Computed values

Q: What does r²SCAN give for Sc4CuC2S (P-6m2)?
A: The ΔE_f is -0.93 eV per atom.

Q: What does r2SCAN+rVV10 give for WO2I2 (P4/mmm)?
A: The ΔE_f is -1.33 eV per atom.

Task: estimate the r²SCAN result for Ti2Ge (P4/nmm, #129).
Answer: ΔE_f -0.65 eV per atom

Task: estimate the r²SCAN result for NiCu (I41/amd).
Answer: ΔE_f 0.06 eV per atom

Q: What does r2SCAN+rVV10 give for La4SbTe2S (P2/m, #10)?
A: The ΔE_f is -1.91 eV per atom.

Task: estimate the r²SCAN result for SrAg2TiS4 (I222, #23).
Answer: ΔE_f -1.21 eV per atom

Q: What does r²SCAN give for SrB2Se4 (Cc)?
A: The ΔE_f is -0.80 eV per atom.

Task: estimate the r²SCAN result for Pd12Al3Sb (P4/mmm, #123).
Answer: ΔE_f -0.55 eV per atom